[PBEsol] MoMnFeAl in F-43m, No. 216: elastic tensor component C44 = 125.9 GPa, Poisson's ratio (Voigt–Reuss–Hill average) = 0.283, polycrystalline P-wave velocity = 7.248 km s⁻¹, S-wave velocity of the polycrystalline material = 3.989 km s⁻¹, Debye temperature from elastic constants = 575.8 K
[SevenNet-l3i5 (machine-learned potential)] ScTi2Cr3 in P4/mmm, No. 123 (remark: not the ground state): elastic tensor component C44 = 2.12 GPa, Poisson's ratio (Voigt–Reuss–Hill average) = 0.461
[MACE-MPA-0 (machine-learned potential)] IrCoZn2 in P4/mmm, No. 123 (remark: doubtful: it relaxed to a cell whose proportions differ from the given one's by over 8%): elastic tensor component C44 = 108.2 GPa, Poisson's ratio (Voigt–Reuss–Hill average) = 0.316, polycrystalline P-wave velocity = 4.635 km s⁻¹, S-wave velocity of the polycrystalline material = 2.402 km s⁻¹, Debye temperature from elastic constants = 339.5 K
[PET-MAD-S 1.6 (machine-learned potential)] CuAl2NSe2 in I-4m2: elastic tensor component C44 = 52.05 GPa, Poisson's ratio (Voigt–Reuss–Hill average) = 0.306, polycrystalline P-wave velocity = 5.904 km s⁻¹, S-wave velocity of the polycrystalline material = 3.122 km s⁻¹, Debye temperature from elastic constants = 404.3 K
[MACE-MPA-0 (machine-learned potential)] NbMoW5 in Cm, No. 8: elastic tensor component C44 = 154.1 GPa, Poisson's ratio (Voigt–Reuss–Hill average) = 0.325, polycrystalline P-wave velocity = 5.690 km s⁻¹, S-wave velocity of the polycrystalline material = 2.898 km s⁻¹, Debye temperature from elastic constants = 381.5 K
[MACE-MPA-0 (machine-learned potential)] Zr4TiC2Se in P-6m2: elastic tensor component C44 = 38.93 GPa, Poisson's ratio (Voigt–Reuss–Hill average) = 0.316, polycrystalline P-wave velocity = 5.757 km s⁻¹, S-wave velocity of the polycrystalline material = 2.985 km s⁻¹, Debye temperature from elastic constants = 386.2 K
[PET-OMat-S (machine-learned potential)] Ta4Ru5Al in P4/mmm: elastic tensor component C44 = 75.55 GPa, Poisson's ratio (Voigt–Reuss–Hill average) = 0.357, polycrystalline P-wave velocity = 4.966 km s⁻¹, S-wave velocity of the polycrystalline material = 2.341 km s⁻¹, Debye temperature from elastic constants = 314.6 K
[MACE-MPA-0 (machine-learned potential)] SrNbPO2 in P4/mmm, No. 123: elastic tensor component C44 = 31.62 GPa, Poisson's ratio (Voigt–Reuss–Hill average) = 0.310, polycrystalline P-wave velocity = 6.234 km s⁻¹, S-wave velocity of the polycrystalline material = 3.271 km s⁻¹, Debye temperature from elastic constants = 423.0 K
[SevenNet-0 (machine-learned potential)] GaB2NAs2 in P3m1, No. 156: elastic tensor component C44 = 32.40 GPa, Poisson's ratio (Voigt–Reuss–Hill average) = 0.328, polycrystalline P-wave velocity = 5.576 km s⁻¹, S-wave velocity of the polycrystalline material = 2.821 km s⁻¹, Debye temperature from elastic constants = 393.5 K
[PBEsol] NiCo2 in Fd-3m, No. 227, in the unit cell of RhCo2: elastic tensor component C44 = 76.82 GPa, largest local spin magnetic moment μ_spin = 1.754 Bohr magnetons, Poisson's ratio (Voigt–Reuss–Hill average) = 0.313, polycrystalline P-wave velocity = 5.389 km s⁻¹, S-wave velocity of the polycrystalline material = 2.813 km s⁻¹, Debye temperature from elastic constants = 412.7 K
[Stillinger-Weber (force field)] ordered CdS0.25Te0.75 in R3m, No. 160: elastic tensor component C44 = 21.18 GPa, Poisson's ratio (Voigt–Reuss–Hill average) = 0.287, polycrystalline P-wave velocity = 3.688 km s⁻¹, S-wave velocity of the polycrystalline material = 2.014 km s⁻¹, Debye temperature from elastic constants = 211.7 K
[SevenNet-l3i5 (machine-learned potential)] Zn2NiO3 in P-3m1, No. 164: elastic tensor component C44 = 52.88 GPa, Poisson's ratio (Voigt–Reuss–Hill average) = 0.342, polycrystalline P-wave velocity = 6.309 km s⁻¹, S-wave velocity of the polycrystalline material = 3.090 km s⁻¹, Debye temperature from elastic constants = 481.4 K